Calculated properties

[SCAN] monoclinic Mg₆ZnAl [C2/m, no. 12]: electronic density of states near the Fermi level (within about 0.4 eV) = 0.364 states/eV per atom
[PET-MAD-S 1.6 (machine-learned potential)] cubic Nb₃Al₂C [P4₁32, no. 213], fluorine at the carbon position, 1 of 4 replaced: energy of substitution = -1.4 eV
[GGA-PBEsol] rhombohedral SrZn₃ [R3̄m, no. 166], (112̄0) slab, 8.6 Å thin film: work function = 3.6 eV
[HSE] geikielite (MgTiO₃) [R3̄, no. 148], palladium at the titanium position, 1 of 8 replaced: calculated largest energy gap near the Fermi level = 4.115 eV, calculated electronic gap between occupied and empty levels = 4.115 eV; vs observed: undoped MgTiO3 (R-3): band gap 3.7 eV (298 K)
[HISS] triclinic Hf₃ZrSe₅Te₃ [P1, no. 1], niobium at the hafnium position (next to 4 Se and 2 Te), 1 of 6 replaced (remark: doubtful): total spin moment per cell = 1 μB, maximum local spin moment = 0.928 μB
[HSE] ScFeCo2Sb2 [Pmn21], (010) surface, 8.2 Å film: electronic density of states near the Fermi level (within about 0.2 eV) = 0.205 states/eV per atom, DOS spin polarization near EF = 85.64 %, maximum local spin moment = 3.239 μB
[r²SCAN] cubic Ti₂C [Fd3̄m, no. 227]: electronic density of states near the Fermi level (within about 0.4 eV) = 0.494 states/eV per atom
[SCAN] tetragonal CsKH₂Br₄ [I422, no. 97]: conduction-band effective mass = 0.37 m_0